Calculated properties

Crystal	Symmetry	Case	Theory	Result
Al7Co	P-1	Mn-on-Co substitution (Mn_Co), 1 in 4	PBEsol	density of states within about 0.4 eV of the Fermi energy 0.482 states/eV per atom; spin polarization ratio near the Fermi energy -9.22 %; M_tot per cell 2.485 μ_B; largest local magnetic moment (spin contribution) 2.401 μ_B
CuAl4	Immm	-	r²SCAN	density of states within about 0.4 eV of the Fermi energy 0.384 states/eV per atom
A15 GaNb3	-	Zn-on-Ga substitution (Zn_Ga), 1 in 8	r²SCAN	density of states within about 0.4 eV of the Fermi energy 1.146 states/eV per atom
SnGe2Si7C2	Cm	-	LAK	density of states within about 0.4 eV of the Fermi energy 0.081 states/eV per atom